Calculated properties

NiPd (R-3m) by r²SCAN -> volume 13.1 Å³/atom
Ga8Bi7Sb (F-43m) by r2SCAN+rVV10 -> formation energy -0.02 eV/atom